Simulation summary

SrGaSiH in No. 156 (under biaxial strain of +2% in the (0001) plane, other dimensions fixed) was studied in PBEsol, where its strain energy Es equals 8.015 meV atom⁻¹ and its ⟨σ∥⟩ (tension positive) equals 3.545 GPa. Within PET-OMAD-S (machine-learned potential), sphalerite zinc telluride (biaxially strained by +1% in the (001) plane) is found to have a strain energy Es of 1.065 meV atom⁻¹ and a ⟨σ∥⟩ (tension positive) of 0.608 GPa. Ca3PCl3 in Pm-3m (-3% biaxial strain in the (001) plane) was studied in LDA, where its strain energy Es equals 19.64 meV atom⁻¹ and its ⟨σ∥⟩ (tension positive) equals -4.600 GPa. alpha-elemental tin in No. 227 (under biaxial strain of -3% in the (001) plane, other dimensions fixed) was studied in PET-OMAD-S (machine-learned potential), where its strain energy Es equals 18.93 meV atom⁻¹ and its ⟨σ∥⟩ (tension positive) equals -3.036 GPa. SiGe in No. 164 (+3.6% strain along the [0001] axis, no transverse cell relaxation) was studied in PBEsol, where its strain energy Es equals 15.11 meV atom⁻¹ and its longitudinal stress in uniaxial tension (+) or compression (−) equals 6.096 GPa. MgCdS2 in No. 156 (ε_[0001] = +1.5%, uniaxial) was studied in PBE+D3(BJ), where its strain energy Es equals 0.847 meV atom⁻¹ and its longitudinal stress in uniaxial tension (+) or compression (−) equals 0.956 GPa. zinc-blende gallium monoarsenide in No. 216 (ε_[110] = -0.5%, uniaxial) was studied in Tersoff (force field), where its strain energy Es equals 0.177 meV atom⁻¹ and its longitudinal stress in uniaxial tension (+) or compression (−) equals -0.503 GPa. gray antimony (Sb) (biaxially strained by +2% in the (0001) plane) was studied in PBE, where its strain energy Es equals 7.303 meV atom⁻¹ and its ⟨σ∥⟩ (tension positive) equals 1.743 GPa. Within MACE-MPA-0 (machine-learned potential), zinc-blende carborundum (-2.4% strain along the [110] axis, no transverse cell relaxation) is found to have a strain energy Es of 9.245 meV atom⁻¹ and a longitudinal stress in uniaxial tension (+) or compression (−) of -11.89 GPa. Cu in Fm-3m (-2.25% biaxial strain in the (001) plane, other dimensions held) was studied in ADP (force field), where its strain energy Es equals 11.49 meV atom⁻¹ and its ⟨σ∥⟩ (tension positive) equals -7.298 GPa. AlBN2 in R3m (+0.5% uniaxial strain along [0001]) was studied in PBEsol, where its strain energy Es equals 0.380 meV atom⁻¹ and its longitudinal stress in uniaxial tension (+) or compression (−) equals 3.178 GPa. cristobalite-type boron orthophosphate (under biaxial strain of +1.5% in the (110) plane, other dimensions fixed) was studied in r²SCAN, where its strain energy Es equals 2.133 meV atom⁻¹ and its ⟨σ∥⟩ (tension positive) equals 2.849 GPa.